SevenNet-l3i5 (machine-learned potential) gives CaPdAlSi₂ in I4̄m2, tetragonal (+1.2% isotropic strain within the (100) plane) an atomic volume of 18 Å3/atom.
SCAN+rVV10 gives ordered Mg₀.₆Zn₀.₄O in I4/mmm, tetragonal (P = 12 GPa) a calculated minimum direct energy gap of 4.305 eV.